Simulation summary

* Pb2HfTiO6 in Pmm2: GGA-PBE (remark: doubtful: it includes the strain energy of another functional's geometry) enthalpy of formation -2.45 eV/atom
* GaVC₂ in #156: rSCAN (remark: doubtful: it includes the strain energy of another functional's geometry) enthalpy of formation 0.36 eV/atom
* La2Au4AgSn in R-3m: GGA-PBE enthalpy of formation -0.66 eV/atom
* ScPd₅ in #216: GGA-PBE enthalpy of formation -0.41 eV/atom